Computed values

LDA run on Hg6 S2 Se3 Te1 (P3m1, no. 156), nitrogen replacing sulfur (site 2 of 2), 1/8 substitution (remark: doubtful: the moment doesn't fit the electron count, so bands are partly filled on this k-mesh) finished: total magnetic moment per cell = 0.502 μB, maximum spin magnetic moment on a single atom = 0.046 μB
r2SCAN run on Cd2Zn4S3Te3 (Cm) finished: V/N = 25.7 Å³/atom
PBE run on Cs3 N2 Y3 (P-62m, no. 189), oxygen replacing nitrogen, 1/6 substitution finished: D(E) averaged from about 0.4 eV below to about 0.4 eV above E_F = 1.043 states/eV per atom
PBEsol run on WTiO4 (Imm2), (100) surface, 4.0 Å film finished: mean nearest-neighbour distance = 1.853 Å, separation of the film's two opposite outermost atomic planes = 2.520 Å, minimum nearest-neighbour distance = 1.829 Å
PBEsol run on Al1 Ga1 In2 N4 (I-4, no. 82), cadmium replacing gallium, 1/4 substitution (remark: doubtful) finished: total magnetic moment per cell = 0.333 μB, maximum spin magnetic moment on a single atom = 0.055 μB
PBE run on Ge1 O8 Si3 (P2/m, no. 10), nitrogen replacing oxygen (site 3 of 4), 1/32 substitution finished: lattice parameter a = 4.300 Å, unit-cell parameter b = 2.749 Å, lattice constant c = 8.618 Å, ⟨d⟩ from the doped site to its 3 NNs = 1.827 Å, ΔV_atom/V_atom = 0.429 %
PBE run on Al1 P1 (Imm2, no. 44), neutral vacancy on the aluminum sublattice, (110) biaxial strain ε = -1%, 32-atom cell, Al-rich limit (remark: doubtful: it includes the strain energy of another functional's geometry) finished: defect formation energy = 5.04 eV
r2SCAN run on Mo7 N8 W1 (P2/m, no. 10), oxygen replacing nitrogen (site 4 of 4), 12.5% O substitution finished: D(E) averaged from about 0.4 eV below to about 0.4 eV above E_F = 0.457 states/eV per atom
PBE run on Fe6 Ni1 Pt1 (Fm-3m, no. 225), palladium replacing nickel, 1/4 substitution finished: D(E) averaged from about 0.4 eV below to about 0.4 eV above E_F = 1.115 states/eV per atom, spin polarization near the Fermi level = -54.79 %, total magnetic moment per cell = 67.54 μB, maximum spin magnetic moment on a single atom = 2.700 μB
PBEsol run on Eu1 Zn3(110) (Fm-3m, no. 225), 7.0 Å slab finished: surface energy per unit area = 0.92 J/m^2
PBE run on Al1 In1 P1 Sb1(11-20) (P3m1, no. 156), 8.5 Å slab finished: electron affinity χ = 3.94 eV
PBEsol run on IrNiAs (P4/nmm), Cu substituting for Ni, 25% Cu (remark: doubtful: the average over energy may be far from the value at the Fermi level itself, and can even change the other way) finished: D(E) averaged from about 0.4 eV below to about 0.4 eV above E_F = 0.357 states/eV per atom